| Compound | Space group | Case | Theory | Remark | Result |
|---|---|---|---|---|---|
| tetragonal CuGa2AsTe2 | I-4m2 | - | r²SCAN+rVV10 | - | elongation of the equilibrium shape 1; flatness of the equilibrium shape 1.25; share of the equilibrium shape on its main form of face 59 %; mean surface energy of the equilibrium shape 0.60 J/m²; formation energy of a 5 nm particle -0.217 eV per atom; sphericity of the equilibrium shape 0.92 |
| trigonal Li2Co12Ni7 | P-3m1 | - | r²SCAN | - | elongation of the equilibrium shape 1; flatness of the equilibrium shape 1.81; share of the equilibrium shape on its main form of face 47 %; mean surface energy of the equilibrium shape 1.68 J/m²; formation energy of a 5 nm particle 0.176 eV per atom |
| cubic YZrAs2 | Fd-3m | - | r²SCAN | - | elongation of the equilibrium shape 1; flatness of the equilibrium shape 1; share of the equilibrium shape on its main form of face 100 %; mean surface energy of the equilibrium shape 0.72 J/m²; formation energy of a 5 nm particle -1.399 eV per atom |
| cubic V6IrSn | Pm-3 | - | r²SCAN | - | elongation of the equilibrium shape 1; flatness of the equilibrium shape 1; share of the equilibrium shape on its main form of face 31 %; mean surface energy of the equilibrium shape 2.45 J/m²; formation energy of a 5 nm particle -0.018 eV per atom; sphericity of the equilibrium shape 0.97 |
| RbSn2As2 | C2/m | - | r²SCAN+rVV10 | with most of the surface rearranged | elongation of the equilibrium shape 1.08; flatness of the equilibrium shape 1.01; share of the equilibrium shape on its main form of face 23 %; mean surface energy of the equilibrium shape 0.52 J/m²; formation energy of a 5 nm particle -0.229 eV per atom; sphericity of the equilibrium shape 0.94 |
| CsHf11Bi3 | C2/m | - | r²SCAN+rVV10 | - | elongation of the equilibrium shape 1; flatness of the equilibrium shape 8.05; share of the equilibrium shape on its main form of face 82 %; mean surface energy of the equilibrium shape 0.41 J/m²; sphericity of the equilibrium shape 0.49 |
| trigonal In2Ta3HSe6 | P-3c1 | face: (0 0 1) | r²SCAN+rVV10 | - | elongation of the equilibrium shape 1 |
| rhombohedral CsSn7Se8S6 | R-3 | - | r²SCAN+rVV10 | - | elongation of the equilibrium shape 1; flatness of the equilibrium shape 2.83; share of the equilibrium shape on its main form of face 54 %; mean surface energy of the equilibrium shape 0.25 J/m²; formation energy of a 5 nm particle -0.486 eV per atom; sphericity of the equilibrium shape 0.75 |
| orthorhombic Hf6Ga3Ge6SiTe2 | Imm2 | - | r²SCAN+rVV10 | - | elongation of the equilibrium shape 1.03; flatness of the equilibrium shape 4.86; share of the equilibrium shape on its main form of face 72 %; mean surface energy of the equilibrium shape 0.68 J/m²; formation energy of a 5 nm particle -0.454 eV per atom; sphericity of the equilibrium shape 0.62 |
| rhombohedral Hf6O | R-3 | - | r²SCAN | - | elongation of the equilibrium shape 1; flatness of the equilibrium shape 1.08; share of the equilibrium shape on its main form of face 37 %; mean surface energy of the equilibrium shape 2.03 J/m²; formation energy of a 5 nm particle -0.555 eV per atom; sphericity of the equilibrium shape 0.95 |
| orthorhombic Y3ZrN4 | Cmmm | - | r²SCAN+rVV10 | - | elongation of the equilibrium shape 1.02; flatness of the equilibrium shape 1; mean surface energy of the equilibrium shape 1.45 J/m²; formation energy of a 5 nm particle -1.863 eV per atom; sphericity of the equilibrium shape 0.81 |
| Cs2Hg3C22 | Cmcm | - | r²SCAN | with most of the surface rearranged | elongation of the equilibrium shape 1.02; flatness of the equilibrium shape 16.22; share of the equilibrium shape on its main form of face 85 %; mean surface energy of the equilibrium shape 0.31 J/m²; sphericity of the equilibrium shape 0.34 |
| rhombohedral Zr16Co2As17 | R-3m | - | r²SCAN | with most of the surface rearranged | elongation of the equilibrium shape 1.34; flatness of the equilibrium shape 1; share of the equilibrium shape on its main form of face 47 %; mean surface energy of the equilibrium shape 1.36 J/m²; formation energy of a 5 nm particle -1.008 eV per atom; sphericity of the equilibrium shape 0.93 |
| rhombohedral Pd6Te | R-3m | - | r²SCAN | - | elongation of the equilibrium shape 1; flatness of the equilibrium shape 1.1; mean surface energy of the equilibrium shape 1.16 J/m²; formation energy of a 5 nm particle 0.010 eV per atom; sphericity of the equilibrium shape 0.95 |
| L12 Cu3Ag | Pm-3m | - | r²SCAN | - | elongation of the equilibrium shape 1; flatness of the equilibrium shape 1; share of the equilibrium shape on its main form of face 49 %; mean surface energy of the equilibrium shape 1.37 J/m²; formation energy of a 5 nm particle 0.240 eV per atom; sphericity of the equilibrium shape 0.95 |
| orthorhombic Cs2NiAl4Si2 | Ccce | - | r²SCAN+rVV10 | - | elongation of the equilibrium shape 1.08; share of the equilibrium shape on its main form of face 81 % |
| rhombohedral CsTaF6 (cesium hexafluorotantalate(V)) | R-3 | - | r²SCAN | - | elongation of the equilibrium shape 1.18; flatness of the equilibrium shape 1; share of the equilibrium shape on its main form of face 60 %; mean surface energy of the equilibrium shape 0.12 J/m²; formation energy of a 5 nm particle -3.519 eV per atom; sphericity of the equilibrium shape 0.91 |
| tetragonal Co5Ni4 | I4/mmm | - | r²SCAN | - | elongation of the equilibrium shape 1.04; flatness of the equilibrium shape 1; share of the equilibrium shape on its main form of face 56 %; mean surface energy of the equilibrium shape 2.39 J/m²; formation energy of a 5 nm particle 0.202 eV per atom; sphericity of the equilibrium shape 0.94 |
| hexagonal ZnSc4N3 | P63/mmc | - | r²SCAN | with most of the surface rearranged | elongation of the equilibrium shape 1.18; flatness of the equilibrium shape 1; share of the equilibrium shape on its main form of face 63 %; mean surface energy of the equilibrium shape 1.40 J/m²; formation energy of a 5 nm particle -1.508 eV per atom |
| 1T'-tantalum ditelluride | - | - | r²SCAN+D4 | - | elongation of the equilibrium shape 1.04; flatness of the equilibrium shape 2.53; share of the equilibrium shape on its main form of face 50 %; mean surface energy of the equilibrium shape 0.31 J/m²; formation energy of a 5 nm particle -0.350 eV per atom; sphericity of the equilibrium shape 0.77 |
| tetragonal K2MgB4N4H20 | I41/a | - | r²SCAN | - | elongation of the equilibrium shape 1.01; flatness of the equilibrium shape 1; mean surface energy of the equilibrium shape 0.23 J/m²; formation energy of a 5 nm particle -0.436 eV per atom |
| SrCu2GeSe4 | I222 | - | r²SCAN+rVV10 | - | elongation of the equilibrium shape 1.39; flatness of the equilibrium shape 1.21; share of the equilibrium shape on its main form of face 27 %; mean surface energy of the equilibrium shape 0.49 J/m²; formation energy of a 5 nm particle -0.666 eV per atom; sphericity of the equilibrium shape 0.92 |
| triclinic Ca2V2O7 (calcium pyrovanadate) | P-1 | - | r²SCAN+rVV10 | - | elongation of the equilibrium shape 1.16; flatness of the equilibrium shape 1.21; share of the equilibrium shape on its main form of face 23 %; mean surface energy of the equilibrium shape 0.77 J/m²; formation energy of a 5 nm particle -2.972 eV per atom; sphericity of the equilibrium shape 0.90 |
| monoclinic Bi4As3Se | Pm | - | r²SCAN+rVV10 | - | elongation of the equilibrium shape 1.04; flatness of the equilibrium shape 1.13; share of the equilibrium shape on its main form of face 23 %; mean surface energy of the equilibrium shape 0.44 J/m²; formation energy of a 5 nm particle 0.029 eV per atom; sphericity of the equilibrium shape 0.93 |